DFT results

Within PBEsol on HSE06 geometries, Li on Ga's site next to Sc on Ga's site in wurtzite GaN (space group P63mc) (charge -1, spin 1/2, about C1 symmetry, nucleus: Ga with 4 N at 1.93 to 1.95 Å, 1.94 Å from the atom with the most spin, the higher in isotropic coupling's size of 2 such) is found to have a ⁶⁹Ga quadrupolar coupling constant C<sub>Q</sub> of 11.3 MHz and an atomic spin population (Voronoi partitioning) of -0.002 electrons.